{"formula": "Sr2C3ON4(CO3)", "sg": "P1", "xc": "r²SCAN+rVV10", "incompressibility [GPa]": 69}
{"formula": "LuPa2Sc2Pt5", "sg": "P21/m", "xc": "r2SCAN", "ΔEf [eV atom⁻¹]": -1.24}
{"formula": "Ti6Co8Ni8Si7", "sg": "Fm-3m", "xc": "r2SCAN", "net spin moment [Bohr magnetons per atom]": 0.00}
{"formula": "bradleyite (Na3Mg(CO3)(PO4))", "xc": "PBE0", "calculated smallest valence-to-conduction band separation at the same k-point [eV]": 7.22, "D_calc [g cm⁻³]": 2.73, "E_compound − E_competing phases [meV atom⁻¹]": -27, "observed": "density 2.72 g/cm³ (bradleyite, X-ray cell)"}
{"formula": "Li2NbO2F", "sg": "P63/mmc", "xc": "PBEsol", "net spin moment [Bohr magnetons per atom]": 0.00}
{"formula": "NaMgBO3", "sg": "C2/c", "xc": "HSE06", "calculated energy band gap [eV]": 5.54}
{"formula": "ZnAl2S4", "sg": "Pc", "xc": "r²SCAN+rVV10", "E_compound − E_competing phases [meV atom⁻¹]": 26}
{"formula": "Y2ScH6", "sg": "I4/mmm", "xc": "r2SCAN", "D_calc [g cm⁻³]": 3.90, "E_compound − E_competing phases [meV atom⁻¹]": 17, "energy of cohesion [eV atom⁻¹]": 3.69, "DOS at the Fermi level [per eV per atom]": 0.23}